Simulation summary

Within PBEsol ΔSCF on r2SCAN geometries, P on Ga's site in β-Ga2O3 (C2/m) (charge +2, on the Ga site with 4 O at 1.84 to 1.87 Å, atom: Ga with 6 O at 1.90 to 2.42 Å, 3.6 Å from the defect) (remark: such values missed their lab check, which had only other elements) is found to have a Ga 2p core-level shift relative to the same site in the perfect crystal of 0.76 eV and a Ga 2p core-level shift with respect to the site-averaged pristine bulk value of 0.70 eV.